diamond cubic Si (space group Fd-3m), interstitial Zr, charge +1, spin 3/2, about Td symmetry, nucleus: Si with 4 Si at 2.32 to 2.47 Å and 1 Zr at 2.53 Å, 2.53 Å from the atom with the most spin, mean of 4 alike by r²SCAN on HSE06 geometries => site spin magnetisation (Voronoi-cell integration) 0.067 electrons